Calculated properties

PbGe3SeSTe2 in #6
functional: GGA-PBE
remark: doubtful
harmonic mean of the directional hole effective masses: 0.394 m_e

NaFeSn2O6 in C2/c, -0.8% biaxial strain in the (001) plane
functional: LAK
remark: not the ground state
magnetic moment per atom: 0.50 μ_B/atom